## hexagonal Ca₃NiAl₃Si₂ (10-10) surface [P-62m], thickness t = 5.9 Å
DFT-PBEsol results
surface energy σ: 1.28 J m⁻²

## monoclinic Co₂PtNi₈ (001) surface [C2/m], thickness t = 10.7 Å
hybrid DFT (HSE06) results
remark: doubtful: it includes the strain energy of another functional's geometry
surface energy σ: 1.52 J m⁻²